First-principles data

We ran r2SCAN meta-GGA on CuHfGe2 (P4/nmm) and found that its ratio of the two largest principal plasma energies (smaller/larger) is 1, its fraction of incident solar radiation absorbed by a flat surface is 41 %, its visible light transmittance of a film 200 nm thick is 0.00 %, its −Re(ε)/Im(ε) at a wavelength of 555 nm is 0.06, its reflectance R at λ = 555 nm is 57 % and its absolute reflectance anisotropy between polarizations at 555 nm is 6 points.
When CoFeSm (Imma) is calculated with r2SCAN meta-GGA, the ratio of the two largest principal plasma energies (smaller/larger) is 0.95, the fraction of incident solar radiation absorbed by a flat surface is 41 %, the visible light transmittance of a film 10 nm thick is 19 %, the −Re(ε)/Im(ε) at a wavelength of 633 nm is 0.00, the reflectance R at λ = 633 nm is 59 % and the absolute reflectance anisotropy between polarizations at 633 nm is 2 points.
We ran r²SCAN+rVV10 on HfScSb (P4/nmm) and found that its ratio of the two largest principal plasma energies (smaller/larger) is 1, its fraction of incident solar radiation absorbed by a flat surface is 50 %, its visible light transmittance of a film 10 nm thick is 34 %, its −Re(ε)/Im(ε) at a wavelength of 633 nm is 0.00, its reflectance R at λ = 633 nm is 43 % and its absolute reflectance anisotropy between polarizations at 633 nm is 12 points.
When ordered Hg0.5Cd0.5Te0.5S0.5 (R3m) is calculated with r²SCAN+rVV10 (remark: only rough, in a semimetal), the ratio of the two largest principal plasma energies (smaller/larger) is 1.